First-principles data

compound, case, method, remark, result
amorphous Ga-Zn-O with Ga:Zn = 5:1, "Zn atom (bonded to 4 O; 3.35 Å from the defect) at an O vacancy holding one H (charge -1; as H on metal; the missing O was bonded to 3 Ga; nearest metals Ga at 1.5 Å, Ga at 1.5 Å, Ga at 1.8 Å, Ga at 3.3 Å and Ga at 3.5 Å)", HSE06 on r2SCAN geometries, such values missed their lab check; a learned potential made the glass; metals trap two of the electrons, quadrupole coupling C_Q of ⁶⁷Zn 13.5 MHz
amorphous In-Ga-Zn oxide (In:Ga:Zn = 5:1:6), "Zn atom (bonded to 4 O at 1.94 to 2.12 Å), defect-free, quenched sample 6", r2SCAN with semicore states, such values missed their lab check; a learned potential made the glass, quadrupole coupling C_Q of ⁶⁷Zn 19.6 MHz
amorphous In-Zn-O with In:Zn = 1:2, "Zn atom (bonded to 4 O; 2.67 Å from the defect) at interstitial H (charge +1; as a hydroxyl; nearest metals Zn at 2.5 Å, Zn at 2.6 Å, Zn at 2.6 Å, Zn at 2.7 Å and Zn at 2.9 Å)", HSE06 on r2SCAN geometries, such values missed their lab check; a learned potential made the glass, quadrupole coupling C_Q of ⁶⁷Zn 19.8 MHz
amorphous Ga-Zn-O with Ga:Zn = 1:5, "Zn atom (bonded to 5 O; 2.60 Å from the defect) at interstitial H (charge -1; as a hydroxyl; nearest metals Ga at 2.4 Å, Zn at 2.6 Å, Zn at 2.7 Å, Zn at 2.8 Å and Zn at 2.8 Å)", r2SCAN, "such values missed their lab check; a learned potential made the glass; metals trap two of the electrons, and in HSE06 such forms are almost never as stable as charge +1; includes a lasting rearrangement of the glass", quadrupole coupling C_Q of ⁶⁷Zn -18.1 MHz; field-gradient asymmetry η 0.65
non-crystalline In–Ga–Zn oxide with [In]:[Ga]:[Zn] = 3:2:1, "Zn atom (bonded to 4 O at 1.92 to 2.14 Å), quenched structure 3, no defects", r2SCAN with semicore states, such values missed their lab check; a learned potential made the glass, quadrupole coupling C_Q of ⁶⁷Zn 26.0 MHz
amorphous In-Zn oxide (In:Zn = 1:3), "Zn atom (bonded to 4 O; 3.58 Å from the defect) at an O vacancy (charge +2; the missing O was bonded to 2 In and 2 Zn; nearest metals Zn at 2.1 Å, Zn at 2.5 Å, In at 2.5 Å, Zn at 2.9 Å and In at 2.9 Å)", HSE06 on r2SCAN geometries, such values missed their lab check; a learned potential made the glass; includes a lasting rearrangement of the glass, quadrupole coupling C_Q of ⁶⁷Zn 10.6 MHz
amorphous Ga-Zn-O with Ga:Zn = 1:1, "Zn atom (bonded to 4 O at 1.95 to 2.05 Å) (the higher in coupling of 2 such), quenched structure 5, no defects", r2SCAN with semicore states, such values missed their lab check; a learned potential made the glass, quadrupole coupling C_Q of ⁶⁷Zn 15.8 MHz
amorphous In-Zn-O with In:Zn = 2:1, "Zn atom (bonded to 4 O; 3.74 Å from the defect) at interstitial H (charge -1; as a hydroxyl; nearest metals Zn at 2.5 Å, In at 2.5 Å, Zn at 2.5 Å, In at 2.9 Å and Zn at 3.1 Å)", r2SCAN, "such values missed their lab check; a learned potential made the glass; it may ionize in a larger cell; metals trap two of the electrons, and in HSE06 such forms are almost never as stable as charge +1", quadrupole coupling C_Q of ⁶⁷Zn 17.8 MHz; field-gradient asymmetry η 0.84
amorphous InGaZnO4 (cooled at 3 K/ps), "Zn atom (bonded to 4 O; 3.73 Å from the defect) at an O vacancy with one H 4.4 Å away (charge +1; as H on metal; the missing O was bonded to 2 Ga and 1 Zn; the metals nearest to the vacant site are Ga at 1.8 Å, Ga at 2.0 Å, Zn at 2.7 Å, Zn at 2.9 Å and Zn at 3.2 Å)", LAK on r2SCAN geometries, such values missed their lab check; a learned potential made the glass, quadrupole coupling C_Q of ⁶⁷Zn -22.2 MHz
amorphous Ga-Zn-O with Ga:Zn = 2:1, "Zn atom (bonded to 4 O at 1.90 to 1.97 Å), quenched structure 7, no defects", LAK on r2SCAN geometries, such values missed their lab check; a learned potential made the glass, quadrupole coupling C_Q of ⁶⁷Zn 16.5 MHz
amorphous In-Zn-O with In:Zn = 1:5, "Zn atom (bonded to 3 O and 1 H; to 4 O without the defect; 1.82 Å from the defect) at an O vacancy holding one H (charge -1; as H on metal; the missing O was bonded to 1 In and 3 Zn; nearest metals Zn at 1.8 Å, Zn at 2.0 Å, Zn at 2.2 Å, In at 2.7 Å and Zn at 3.0 Å)", HSE06 on r2SCAN geometries, "such values missed their lab check; a learned potential made the glass; it may ionize in a larger cell; metals trap two of the electrons, and in HSE06 such forms are almost never as stable as charge +1; includes a lasting rearrangement of the glass", quadrupole coupling C_Q of ⁶⁷Zn 24.7 MHz
amorphous In-Ga-Zn oxide (In:Ga:Zn = 1:2:1), "Zn atom (bonded to 4 O at 1.87 to 2.12 Å), defect-free, quenched sample 8", LAK on r2SCAN geometries, such values missed their lab check; a learned potential made the glass, quadrupole coupling C_Q of ⁶⁷Zn -23.1 MHz